hydrogen interstitial (H_i) in low-density amorphous InGaZnO₄, density 4.75 g/cc, independent structural model 3 with 168 atoms
functional: HSE06 (relaxed in HSE06)
remark: a learned potential made the glass; not checked against measurements; the RPA puts such levels lower in energy
transition level below conduction band (+1/-1, between each charge's most stable site, counting only the hydride at -1): -0.53 eV
transition level below conduction band (+1/-1, between each charge's most stable site): -0.36 eV